Calculated properties

AlN, at 6 GPa | HSEsol | calculated VBM–CBM gap 5.6 eV; vs measured: AlN (hexagonal, P63mc) at ambient pressure: band gap 6.3 eV